Computed values

| Compound | Symmetry | System | Theory | Remark | Result |
|---|---|---|---|---|---|
| GaNi3 | Pm-3m | superlattice extrinsic stacking fault on (111), with a shift of 1/3[-1-12] on each of two neighbouring planes | r²SCAN | rough | excess volume per unit fault area, ΔV/A -0.03 angstrom |
| silicon carbide | P63mc | double Shockley stacking fault (6,2) on (0001), 4H polytype, Zhdanov numbers counted towards the Si face, under 2% compressive biaxial strain in the plane | r²SCAN | - | excess volume per unit fault area, ΔV/A -0.013 angstrom; change in electron potential energy across the fault in the direction of the cation face -0.216 eV |